Computed values

Calculations on AgGeF3 (space group P21/c) with r2SCAN+rVV10 yield a net moment of 0.00 μB per atom.

With r2SCAN, we obtain for CaTc(BO3)2 (space group R-3) a net moment of 0.00 μB per atom.